Calculated properties

formula  symmetry  method  DOS near E_F (about ±0.2 eV) [states/eV per atom]  degree of spin polarisation around E_F [%]  maximum site-projected spin moment [μB]
Ni₃In  P6₃/mmc, #194  HSE06 hybrid DFT  0.368  -28.98  0.632